DFT results

triclinic WTa$_{2}$CN$_{2}$ in P1, O at the N position (ON) (site 2 of 2), 1-in-12 replacement by DFT-HSE06 → substitution energy E$_{sub}$ -0.58 eV